Computed values

| Compound | Space group | Method | Bulk elastic modulus [GPa] |
|---|---|---|---|
| cubic ordered RbTe$_{0.5}$Se$_{1.5}$ | P2$_{1}$3 | r2SCAN+rVV10 | 10 |
| trigonal Ca$_{7}$BeMn$_{8}$Te$_{8}$O$_{48}$ | P3 | r2SCAN+U | 104 |
| rhombohedral Li$_{3}$Cu$_{3}$MgTe$_{4}$ | R3m | r2SCAN+rVV10 | 54 |
| monoclinic NaNi$_{3}$O$_{6}$ | C2/m | r2SCAN+U | 75 |
| rhombohedral K$_{14}$Zn$_{3}$As$_{6}$O | R-3 | r2SCAN+rVV10 | 17 |
| Ni7Ga2O10 | P21/m | r2SCAN+U | 202 |
| rhombohedral RbZn$_{2}$VMoO$_{8}$ | R3 | r²SCAN | 31 |
| Fe5Ga3 | Cmmm | r²SCAN | 145 |
| rhombohedral PbSbTeSeI | R-3m | r2SCAN+rVV10 | 27 |
| orthorhombic MgAlSbTe | Pmn2$_{1}$ | r2SCAN+rVV10 | 46 |
| MgAl6As4Se4 | I-42m | r2SCAN+rVV10 | 54 |
| cubic Zn$_{4}$B$_{6}$O$_{12}$Te | I-43m | r²SCAN | 189 |